[PBEsol ΔSCF on r²SCAN+rVV10 geometries] uncovered (111) face of iridium, Si atom (bonded to 3 C and Cl) of intact adsorbed SiMe3Cl, adsorbate coverage of 0.98 per nm² (remark: its lab check passed, but had no case like this; at best metastable, as a reacted form is lower): BE(Si 2p3/2) relative to the Fermi edge with single-line experimental calibration = 100.84 eV
[r²SCAN ΔSCF on r²SCAN+rVV10 geometries] non-crystalline SiO2 carrying 4.1 OH per nm² of surface, surface Si atom (bonded to 3 O, and to C of the adsorbate; 1.2 Å below the adsorbate-free surface's top heavy atom) beside reacted C2H4 (inserted into a surface Si-O bond), adsorbate coverage of 0.69 per nm² (remark: its lab check passed, but had no case like this; one small patch, and a learned potential made the glass; the surface is metastable, as it has a lower form; other products may be lower): Si 2p3/2 XPS peak position on a binding-energy scale zeroed at the adsorbate-free surface's vacuum level and calibrated with one measured line = 108.32 eV, Si 2p3/2 CLS relative to the substrate component = -0.54 eV, initial-state term of ΔE_B(Si 2p3/2) relative to the substrate line = -0.56 eV, final-state (screening) contribution to the Si 2p3/2 binding energy shift from the substrate line = 0.02 eV
[HSE06 ΔSCF on r²SCAN+rVV10 geometries] bare Si(100), with buckled dimers (p(2×2)), surface Si atom (bonded to 3 Si, and to N of the adsorbate; 0.4 Å below the adsorbate-free surface's top heavy atom) beside intact adsorbed Co(CO)3(NO), coverage 0.85 per nm² (remark: its lab check passed, but had no case like this): Si 2p3/2 XPS peak position on a binding-energy scale zeroed at the adsorbate-free surface's vacuum level and calibrated with one measured line = 104.72 eV, Si 2p3/2 CLS relative to the substrate component = 0.43 eV
[HSE06 ΔSCF on r²SCAN+rVV10 geometries] β-Si3N4 (0001) surface without adsorbates, surface Si atom (bonded to 3 N, and to Cl of the adsorbate; 0.3 Å below the adsorbate-free surface's top heavy atom; one of 3 alike) beside the adsorbed product of the step HfCl4 → HfCl3* + Cl*, adsorbate coverage of 0.67 per nm² (remark: its lab check passed, but had no case like this; the surface is metastable, as it has a lower form; the product may have lower forms): Si 2p3/2 XPS peak position on a binding-energy scale zeroed at the adsorbate-free surface's vacuum level and calibrated with one measured line = 108.16 eV, Si 2p3/2 CLS relative to the substrate component = 1.34 eV
[PBEsol ΔSCF on r²SCAN+rVV10 geometries] clean C54-TiSi2(001) slab, surface Si atom (bonded to 4 Ti and 2 Si, and to Al of the adsorbate; 0.1 Å below the adsorbate-free surface's top heavy atom) beside intact adsorbed AlMe2Cl, adsorbate coverage of 0.64 per nm² (remark: its lab check passed, but had no case like this; the thin slab distorts; the surface is metastable, as it has a lower form; at best metastable, as a reacted form is lower): BE(Si 2p3/2) relative to the Fermi edge with single-line experimental calibration = 99.12 eV, Si 2p3/2 CLS relative to the substrate component = -0.04 eV
[r²SCAN ΔSCF on r²SCAN+rVV10 geometries] uncovered (111) face of rhodium, Si atom (in C6H14NSi; bonded to N, and to 3 Rh of the surface) of reacted SiH3(NiPr2) (split into C6H14NSi (on Rh) and 3 × H (on Rh)), adsorbate coverage of 1.01 per nm² (remark: its lab check passed, but had no case like this; other products may be lower): BE(Si 2p3/2) relative to the Fermi edge with single-line experimental calibration = 99.30 eV
[RPBE ΔSCF on r²SCAN+rVV10 geometries] bare CoSi2(111), ending in a Si-Co-Si trilayer, surface Si atom (bonded to 2 Co and Si, and to 2 O of the adsorbate; 1.3 Å below the adsorbate-free surface's top heavy atom) beside reacted O3 (split into 2 × O (on Si) and O (on Co and Si)), coverage 0.91 per nm² (remark: its lab check passed, but had no case like this; other products may be lower): BE(Si 2p3/2) relative to the Fermi edge with single-line experimental calibration = 100.75 eV, Si 2p3/2 CLS relative to the substrate component = 1.25 eV
[PBEsol ΔSCF on r²SCAN+rVV10 geometries] bare, unpassivated (100) TiN, Si atom (bonded to 3 Cl, and to Ti of the surface) of intact adsorbed Si2Cl6, adsorbate coverage of 0.86 per nm² (remark: its lab check passed, but had no case like this; partly dissociated, with a bond stretched by over 18%): BE(Si 2p3/2) relative to the Fermi edge with single-line experimental calibration = 101.65 eV
[PBEsol ΔSCF on r²SCAN+rVV10 geometries] bare Ge(100), with buckled dimers (p(2×2)), Si atom (in ClH2Si; bonded to 2 H and Cl, and to Ge of the surface) of reacted SiH2Cl2 (split into ClH2Si (on Ge) and Cl (on Ge)), coverage 0.78 per nm² (remark: its lab check passed, but had no case like this; other products may be lower): Si 2p3/2 XPS peak position on a binding-energy scale zeroed at the adsorbate-free surface's vacuum level and calibrated with one measured line = 105.63 eV
[r²SCAN ΔSCF on r²SCAN+rVV10 geometries] clean NiSi(010) slab (Miller indices referred to the Pnma cell with b shortest), surface Si atom (bonded to 4 Ni, and to O of the adsorbate; 0.1 Å above the adsorbate-free surface's top heavy atom; one of 2 alike) beside reacted O2 (split into 2 × O (on Si)), adsorbate coverage of 0.89 per nm² (remark: its lab check passed, but had no case like this; the thin slab distorts; the surface is metastable, as it has a lower form; other products may be lower): BE(Si 2p3/2) relative to the Fermi edge with single-line experimental calibration = 99.77 eV, Si 2p3/2 CLS relative to the substrate component = 0.20 eV, initial-state term of ΔE_B(Si 2p3/2) relative to the substrate line = 0.22 eV, final-state (screening) contribution to the Si 2p3/2 binding energy shift from the substrate line = -0.02 eV
[HSE06 ΔSCF on r²SCAN+rVV10 geometries] H:Si0.5Ge0.5(100)-(2×1) with both atoms of every dimer singly H-terminated, surface Si atom (bonded to Si and 2 Ge, and to O of the adsorbate; level with the adsorbate-free surface's top heavy atom) beside reacted acetylacetone (enol) (turned into C5H9O2 (with H from the slab, on Si)), adsorbate coverage of 0.82 per nm² (remark: one random arrangement of the alloy; other products may be lower): Si 2p3/2 XPS peak position on a binding-energy scale zeroed at the adsorbate-free surface's vacuum level and calibrated with one measured line = 104.85 eV, Si 2p3/2 CLS relative to the substrate component = 0.85 eV
[HSE06 ΔSCF on r²SCAN+rVV10 geometries] bare monoclinic HfO2(-111), Si atom (bonded to 4 Cl, and to O of the surface) of intact adsorbed SiCl4, coverage 0.76 per nm² (remark: its lab check passed, but had no case like this; at best metastable, as a reacted form is lower): Si 2p3/2 XPS peak position on a binding-energy scale zeroed at the adsorbate-free surface's vacuum level and calibrated with one measured line = 108.46 eV
[PBEsol ΔSCF on r²SCAN+rVV10 geometries] uncovered (110) face of tungsten, Si atom (bonded to O and 3 C) of intact adsorbed SiMe3(OMe), adsorbate coverage of 0.88 per nm² (remark: its lab check passed, but had no case like this; the hole is probably overscreened in this small cell): BE(Si 2p3/2) relative to the Fermi edge with single-line experimental calibration = 101.54 eV
[RPBE ΔSCF on r²SCAN+rVV10 geometries] uncovered (110) face of molybdenum, Si atom (bonded to 2 H and N, and to 2 Mo of the surface; one of 2 alike) of intact adsorbed trisilylamine, adsorbate coverage of 0.89 per nm² (remark: its lab check passed, but had no case like this; partly dissociated, with a bond stretched by over 18%; at best metastable, as a reacted form is lower): BE(Si 2p3/2) relative to the Fermi edge with single-line experimental calibration = 100.53 eV
[RPBE ΔSCF on r²SCAN+rVV10 geometries] bare, unpassivated (110) NiAl, Si atom (bonded to H and N, and to 2 Ni of the surface) of intact adsorbed SiH3(NEt2), adsorbate coverage of 1.08 per nm² (remark: its lab check passed, but had no case like this): BE(Si 2p3/2) relative to the Fermi edge with single-line experimental calibration = 100.67 eV
[PBEsol ΔSCF on r²SCAN+rVV10 geometries] 4H-SiC(000-1) with a full monolayer of hydrogen atop the surface carbon atoms: BE(Si 2p3/2) relative to E_vac for interior atoms ~4 Å beneath the surface (single-line experimental calibration) = 103.44 eV, BE(C 1s) relative to E_vac for interior atoms ~4 Å beneath the surface (single-line experimental calibration) = 286.14 eV